First-principles data

Calculations on orthorhombic CsRbSbF5 in Amm2, orthorhombic with r²SCAN yield a lowest optical phonon at the zone centre (negative if imaginary) of 27.22 cm⁻¹, a mean electronic relative permittivity of 2.359 and a long-wavelength refractive index (mean over directions) of 1.536. Calculations on rhombohedral SrCdNBr in R-3m, rhombohedral with HSE06 yield a theoretical smallest direct gap of 1.985 eV. Calculations on HP-Bi2O3 in P31c (+1.6% biaxial strain in the (0001) plane) with r²SCAN yield a strain normal to the (0001) plane of -0.193 %. With r²SCAN, we obtain for trigonal Nb2SbAu9 in P-3m1, trigonal a density of 15.56 g/cm³, a lattice constant a of 6.162 Å and a mean distance from the Sb site to its 12 nearest neighbours of 2.998 Å. With r²SCAN, we obtain for MgNb2O6 in C2/m a hole mass (harmonic mean over directions) of 2.385 m_e. Calculations on trigonal InGa5N6 in P3m1, trigonal with MACE-MPA-0+D3(BJ) (machine-learned potential) yield a formation energy of -0.50 eV per atom. Calculations on hexagonal NbRuSi in P-6m2, hexagonal ((10-10) in-plane biaxial strain of +1%) with r²SCAN yield a volume of 14.9 Å³ per atom. With MACE-MPA-0 (machine-learned potential), we obtain for tetragonal V4WRu in P4/mmm, tetragonal (remark: without LO-TO splitting) a highest zone-center phonon frequency of 331 cm⁻¹. With PET-OMat-S (machine-learned potential), we obtain for Cs2Na3LiBiAs in Pm a formation energy of -0.39 eV per atom. Calculations on In4GaP4As in I-4m2 (at 1 GPa) with LDA yield a volume of 24.0 Å³ per atom. With r2SCAN+D3(BJ)-ATM, we obtain for monoclinic Sr5MgO6 in C2/m, monoclinic ((100) in-plane biaxial strain of +1%) (remark: without LO-TO splitting) a highest zone-center phonon frequency of 463 cm⁻¹. Calculations on orthorhombic Fe3MnCo2 in Cmmm, orthorhombic with PBEsol (remark: doubtful) yield a volume of 10.3 Å³ per atom.